Computed values

4H-SiC in P63mc, N on C's site next to interstitial O, 4H polytype, charge +1, Cs symmetry, atom: the defect's O, with 1 C and 1 Si as neighbours by r²SCAN => single-atom (Einstein) wavenumber (stiffest axis, with all other atoms held) 1078 cm-1, single-atom (Einstein) wavenumber (middle axis, with all other atoms held) 521 cm-1, single-atom (Einstein) wavenumber (softest axis, with all other atoms held) 242 cm-1
layered hexagonal (held flat) Al0.67Sc0.33N with La on 16.7% of the cation sites, clamped to the wurtzite phase's (0001) plane at +3% biaxial strain, one quasi-random Al24Sc16La8N48 cell by r²SCAN (remark: not checked against measurements) => energy relative to the wurtzite film 149.3 meV per formula unit
free-standing (01-11) film of 8 cation layers cut from hexagonal (P-3m1) La2O3, indexed on a 3.9 × 3.9 × 6.1 Å cell, bare by one-shot HSE06 on r2SCAN+rVV10 orbitals and geometries (remark: not checked against measurements; the k-mesh can miss a band edge) => electron affinity (from the bulk band edge, mean of both faces) 0.47 eV
amorphous SiO₂ with a methylated surface, used as a model of SiOCH, having 2.8 Si-CH₃ and 1.4 OH per square nanometer, reaction O-H* + GeH4 → O-GeH3* + H2, 1.45 nm² cell by rev-vdW-DF2//r2SCAN+rVV10 (remark: r2SCAN+rVV10 missed its lab check on barriers; one patch of a glass that a learned potential made; the slab may have a lower form) => activation barrier (from the adsorbed state) 1.95 eV, transition-state energy (relative to the separated reactants) 1.66 eV
gas-phase ion-pair formation e⁻ + Rh(thd) → Rh⁺ + thd⁻ + e⁻, thd: 2,2,6,6-tetramethyl-3,5-heptanedionato by PBE0-D3(BJ)//ωB97X-D3(BJ) (remark: not checked against measurements; a ground state's spin is unsure; an atom's spin-orbit lowering may be too small) => thermochemical threshold energy at 0 K 8.04 eV
MoO₂Cl₂(ads) on bare monoclinic-phase ZrO₂(1̄11), coverage 0.75 per nm², reacted: split into MoO2Cl (on O and Zr) and Cl (on Zr), 1 Mo-Cl bond opened by ωB97M-V//r2SCAN+rVV10 (remark: not checked against measurements; other products may be lower) => reactive adsorption energy from the gas (negative if exothermic) -3.21 eV
gaseous WCp, name: (cyclopentadienyl)tungsten by B2GP-PLYP-D3(BJ)//ωB97X-D3(BJ) (remark: not checked against measurements; a ground state's spin is unsure; spin-contaminated) => anion vertical detachment energy 0.69 eV
reaction Ir(acac)(CO)2* → Ir(CH3C(O)CC(CH3)O)(CO)2* + H* on Ir(111) precovered with 6.2 CH3 per nm², 1.61 nm² cell, acac: acetylacetonate by rev-vdW-DF2 (remark: the barrier may be too high, as the path starts above the reactants' lowest state) => C-H distance in the transition state (breaking bond) 1.50 Å, magnitude of the transition state's imaginary frequency (rigid slab) 677 cm-1, net Bader charge on the adsorbate in the transition state -0.35 e, zero-point correction to the forward barrier -0.19 eV
non-crystalline In-Ga oxide of metal composition In:Ga = 3:1, O atom (bonded to 3 In; to 4 In without the defect; 3.23 Å from the defect) at interstitial H (charge +1; as a hydroxyl; nearest metals Ga at 2.4 Å, In at 2.5 Å, Ga at 2.5 Å, In at 2.6 Å and In at 3.3 Å) by r²SCAN (remark: not checked against measurements; a learned potential made the glass; without the cell's charged background, about 0.2 eV higher per unit of positive charge; with the core hole its sign may differ) => initial-state O 1s binding-energy shift (relative to its element's mean in the defect-free film) -0.17 eV, initial-state O 1s binding-energy shift (relative to the same atom without the defect) -0.10 eV
non-crystalline In–Ga–Zn oxide with [In]:[Ga]:[Zn] = 5:1:6, O atom (bonded to 2 In, 1 Ga and 1 Zn; 3.50 Å from the defect) at an O vacancy (charge +2; the missing O was bonded to 2 In and 2 Zn; nearest metals Zn at 2.3 Å, In at 2.4 Å, Zn at 2.5 Å, In at 2.6 Å and Zn at 3.0 Å) by r²SCAN (remark: not checked against measurements; a learned potential made the glass; without the cell's charged background, about 0.2 eV higher per unit of positive charge; with the core hole its sign may differ) => initial-state O 1s binding-energy shift (relative to its element's mean in the defect-free film) 0.60 eV, initial-state O 1s binding-energy shift (relative to the same atom without the defect) -0.04 eV
loss of one F atom from adsorbed AlF₃ to the Al/Rh-terminated RhAl(110) surface, leaving AlF₂* and F* by rev-vdW-DF2 => Al-F distance in the transition state (breaking bond) 3.06 Å, magnitude of the transition state's imaginary frequency (rigid slab) 75 cm-1, net Bader charge on the adsorbate in the transition state -0.56 e, zero-point correction to the forward barrier -0.03 eV
the aqueous cleavage of the Si-N bond of Si(SiH3)(NH2)2-NHSiH3 (a cluster model of silicon-rich nitride) by HF2⁻, 3 further explicit waters, etchant at 1 mol/L, associative path by r2SCAN-D4/SMD//B3LYP-D4 (remark: this method missed its lab check; probably overstates the barrier, as another protonated group would leave first; ωB97M-V's Si-N barriers are far below those from measured etch rates) => Gibbs energy barrier at 25 °C (largest rise from the reactants or any minimum reached first) 70.1 kJ/mol, log10 of the Eyring rate per bond in s⁻¹ (25 °C, 1 mol/L of etchant) 0.5
rearranged form of bare monoclinic HfO2(001), recoil ejection of O from the surface, kick 25° from the outward normal at a random open azimuth to the O atom, which has 2 O-Hf bonds to the surface and is outermost, 1.06 nm² cell at 0 K by r2SCAN molecular dynamics (remark: not checked against measurements; from the kinematics of one elastic head-on hit from behind, so not a sputtering threshold) => minimum He ion energy to give the threshold recoil 16.5 eV, minimum Ne ion energy to give the threshold recoil 10.7 eV, minimum Ar ion energy to give the threshold recoil 12.9 eV, minimum Kr ion energy to give the threshold recoil 19.6 eV, minimum Xe ion energy to give the threshold recoil 27.2 eV, minimum electron energy to give the threshold recoil 71.8 keV
gas-phase reaction e + SnOCl₂ → SnOCl⁺ + Cl + 2e with rearrangement of the fragment ion by CCSD(T)//ωB97X-D3(BJ) (remark: not checked against measurements) => thermochemical threshold energy at 0 K 11.59 eV
bare Mo(110), O atom (in C4O4W; bonded to C, and to 2 Mo of the surface) of the adsorbed product of the step W(CO)5* → W(CO)4* + CO* (earlier: W(CO)6 dissociates at its bond to CO), coverage 0.89 per nm² by PBEsol ΔSCF on r2SCAN+rVV10 geometries (remark: its lab check passed, but had no case like this; the product may have lower forms) => core-level O 1s binding energy (from the Fermi level, calibrated to one measured line) 531.45 eV
a-InGaZnO₄ (cooling rate 270 K/ps), In atom (bonded to 6 O; 3.53 Å from the defect) at an O vacancy holding two H (charge 0; as two H on metals; the missing O was bonded to 2 In, 1 Ga and 1 Zn; nearest metals Ga at 1.8 Å, In at 2.2 Å, In at 2.3 Å, Zn at 2.3 Å and In at 3.6 Å) by HSE06 on r2SCAN geometries (remark: such values missed their lab check, which had only other elements; a learned potential made the glass) => quadrupole coupling C_Q of ¹¹⁵In -234 MHz
α-phase Al₂O₃(0001) surface after hydroxylation, with an areal density of bridging OH of 15.3 nm⁻², reaction O-H* + Ru(EtCp)2 → O-Ru(EtCp)* + EtCpH (first ligand exchange), 1.37 nm² cell by rev-vdW-DF2//r2SCAN+rVV10 (remark: not checked against measurements) => adsorption energy before reaction (negative if bound) -0.89 eV, reaction energy (from the separated reactants to the separated products) 1.39 eV, reaction energy (from the separated reactants to the separated products, at the best site found) 1.36 eV, reaction energy (from the separated reactants to the adsorbed products, before desorption) 2.10 eV
gaseous Zn(Me-amd), name: (N,N'-dimethylacetamidinato)zinc by ωB97M-V//ωB97X-D3(BJ) => change in the cation's energy on relaxing from the neutral's geometry -0.28 eV, change in the anion's energy on relaxing from the neutral's geometry (the anion is rearranged) -0.76 eV
otherwise H-passivated (110) surface of Si, band of the Si-H stretch of SiH bonded to three Si (one mode per cell) at the reacting site after the step GeH3* → GeH* + H2(g) (at two bonded surface atoms (Si-GeH3 and Si-H)), 1.3 nm² cell by PBEsol (remark: the product may have lower forms) => harmonic wavenumber 2103 cm-1
dissociative electron capture by gaseous SiH(NiPr₂) to give Si(NiPr₂)⁻ and atomic hydrogen by ωB97M-V//ωB97X-D3(BJ) (remark: not checked against measurements; a ground state's spin is unsure) => thermochemical threshold energy at 0 K 3.22 eV
the gas-phase dissociative ionization e⁻ + InCp → In⁺ + Cp + 2 e⁻ by B2GP-PLYP-D3(BJ)//ωB97X-D3(BJ) (remark: not checked against measurements) => thermochemical threshold energy at 0 K 9.07 eV
gas-phase DI channel e⁻ + MoSCl₃ → 2e⁻ + MoCl₃⁺ + S by r2SCAN-D4//ωB97X-D3(BJ) (remark: not checked against measurements) => thermochemical threshold energy at 0 K 13.10 eV
Si at the Σ5 (310)[001] symmetric tilt grain boundary in bcc W, most stable interstitial site, one solute atom per 0.79 nm² by r²SCAN (remark: this method missed its lab check) => segregation energy from a substitutional site in bulk W (negative if bound) -1.14 eV
ordered In₀.₁₂₅Al₀.₈₇₅N in No. 8, zirconium atom occupying an indium lattice site (Zr_{In}), an ordered alloy by r²SCAN => distance from the Zr atom to its nearest neighbour, N (charge +1) 2.03 Å, displacement of the Zr atom from the lattice site (charge +1) 0.05 Å, distance from the Zr atom to its nearest neighbour, N (charge 0) 2.05 Å, displacement of the Zr atom from the lattice site (charge 0) 0.14 Å
H_i in an W(110)/a-Al₂O₃/W(110) stack, 1.1 Å from the electrode's outer plane at interface 1, 8.8×10¹³ per cm² by HSE06 (remark: one site in one model; another form of the defect shifts it differently; only its sign was checked against measurements) => shift of the electron barrier (positive if the effective work function rises) -0.16 eV
Pb₅Sc₆ in No. 72, r2SCAN structure, axes c < a < b by HSE06 => ballistic conductance per area (across the (111) plane) 0.170 ×10¹⁵ S/m²
perovskite SrTiO₃ with 2 substitutional Al_Ti and 1 V_O in 8 formula units, lowest arrangement found, stress-free, space group Amm2, pseudocubic axes a ≤ b ≤ c by LDA (remark: not checked against measurements; the cell is polar, so this may be a frozen ferroelectric's response; omits the quantum motion that keeps real SrTiO3 non-polar; includes local shifts around the defects) => ionic polarization from formal charges 1.3 μC/cm²
HfZrO4 in Pc, Al on Hf's site next to Al on Hf's site, polar orthorhombic phase, Hf and Zr in alternate (001) planes, charge -2 by r²SCAN => Bader charge of O (one atom 1.0 Å from the defect's centre) -1.45 e, Bader charge of O (one atom 1.7 Å from the defect's centre) -1.38 e, Bader charge of O (one atom 2.4 Å from the defect's centre, the lower in value of 2 sorts there) -1.44 e, Bader charge of O (one atom 2.4 Å from the defect's centre, the higher in value of 2 sorts there) -1.38 e, Bader charge of Zr (one atom 2.7 Å from the defect's centre) 2.66 e, Bader charge of O (one atom 2.7 Å from the defect's centre) -1.37 e
gaseous AlH2(OSiH3), name: dihydrido(siloxo)aluminium by ωB97M-V without VV10//ωB97X-D3(BJ) => dipole moment 0.45 D
Cl on O's site in amorphous In-Ga-Zn oxide (In:Ga:Zn = 4:2:3), at an O site originally bonded to Ga at 1.89 Å, Ga at 1.92 Å, In at 2.29 Å, In at 2.30 Å by r²SCAN (remark: a learned potential made the glass; not checked against measurements; one site in one model) => reaction energy of filling the O vacancy (negative if favourable) (from ½Cl2, charge 0 when empty and +1 when filled, Fermi level at the conduction band minimum) -2.02 eV, reaction energy of filling the O vacancy (negative if favourable) (from ½Cl2, charge +2 when empty and +1 when filled, Fermi level at the conduction band minimum) -0.86 eV
non-crystalline In-Zn oxide of metal composition In:Zn = 1:3, O atom (bonded to 1 In and 3 Zn at 1.94 to 2.40 Å), defect-free, quenched sample 2 by r2SCAN with semicore states (remark: such values missed their lab check; a learned potential made the glass; the sign means little, as η is near 1) => quadrupole coupling C_Q of ¹⁷O 1.27 MHz
gaseous GeF4(PMe3), name: tetrafluoro(trimethylphosphine)germanium by ωB97M-V//ωB97X-D3(BJ) => change in the cation's energy on relaxing from the neutral's geometry (the cation is in loosely held pieces) -1.85 eV